crystal; space group; case; functional; remark; theoretical Eg [eV]
GaBNAs; No. 26; constrained to the GaBNP lattice; HSE06 hybrid DFT; -; 0.81
OCl2; No. 141; -; HISS; -; 3.76
Y2AgAuS4; No. 6; -; r2SCAN+D3(BJ); -; 1.74
InAl2NAs2; No. 156; biaxial ε∥ = +1.5%, (0001) plane; PBEsol+D3(BJ); -; 0.00
SrMgZn; No. 129; -; HISS; -; 0.00
NaLi2Sb; No. 38; -; HSE06 hybrid DFT; -; 0.93
Cs2AgRhF6; No. 225; constrained to the Cs2KRhF6 lattice; DFT (PBEsol); -; 1.07
PdAgC2; No. 194; -; DFT (PBEsol); -; 0.00
Nb2TaMo; No. 12; constrained to the Nb2WMo lattice; r2SCAN+SOC; -; 0.00
Ba2AgAuO4; No. 12; -; HSE06 hybrid DFT; -; 2.56
B2 PdAl; -; -; DFT (PBEsol); -; 0.00
ordered Sn0.6Ge0.4; No. 44; under an applied pressure of 2 GPa; HSE06 hybrid DFT; -; 0.00
In2Al2N3P; No. 8; +1.5% strain applied along the [001] axis; r2SCAN meta-GGA; -; 0.00
LaThN2I; No. 11; -; LDA (VWN); doubtful: the result may owe much to the strain of another method's geometry; 1.96
SrLaF5; No. 15; -; HISS+SOC; -; 10.16
Y6Mg2AlIn3; I4mm; on the lattice of Y6Zn2AlIn3; r2SCAN+SOC; -; 0.00